Task: estimate the PBEsol result for Pt2Si in Fm-3m.
Answer: E_f -0.74 eV/atom
In the lab, Pt2Si (I4/mmm) shows a formation enthalpy of -213.4 kJ/mol.

Q: What does r2SCAN give for YScZr2N4 in R-3m?
A: The E_f is -2.02 eV/atom.

Q: What does r2SCAN give for SrCaMg4BiSb3 in P3m1?
A: The E_f is -0.87 eV/atom.

Q: What does r2SCAN give for La2TiIr4Si3 in P-4m2?
A: The E_f is -1.09 eV/atom.

Q: What does HSEsol give for alpha-GeSe in Pnma?
A: The E_f is -0.22 eV/atom.
As measured, it has a formation enthalpy of -50.3 kJ/mol (298.15 K, fluorine combustion calorimetry).

Task: estimate the r2SCAN result for tungsten trioxide in I23.
Answer: E_f -2.31 eV/atom
When WO3 (P21/c) is measured, the formation enthalpy is -200.84 kcal/mol (298 K, yellow form).

Q: What does r2SCAN+U give for Li4CrVO6 in C2?
A: The E_f is -2.38 eV/atom.

Q: What does r2SCAN give for Cs2Cd2InAlTe6 in C2/c?
A: The E_f is -0.84 eV/atom.

Task: estimate the r2SCAN result for Mo2Tc5Ge2 in Cmcm.
Answer: E_f -0.07 eV/atom

Task: estimate the r2SCAN+rVV10 result for MgInAlS4 in Imma.
Answer: E_f -1.21 eV/atom

Task: estimate the r2SCAN result for ZrAsTe in Immm.
Answer: E_f -1.02 eV/atom

Task: estimate the r2SCAN result for Ta16CuGa7C4 in R3m.
Answer: E_f -0.44 eV/atom